First-principles data

Calculations on the gas-phase ligand exchange IrF6 + In(CH3)3 → Ir(CH3)F5 + In(CH3)2F with ωB97X-D3(BJ) yield an internuclear separation of the reacting Ir–F bond in the first reactant of 1.83 angstrom, a Mayer bond order (MBO) of the reactive Ir–F bond in the first reactant of 0.96, a q(Ir) (Hirshfeld, reactant 1) of 0.87 e, a R_In–C (reacting bond in reactant 2) of 2.15 angstrom, a MBO(In–C) for the reacting bond in the second reactant of 1.03 and a Hirshfeld charge at the In center of the second reactant of 0.60 e.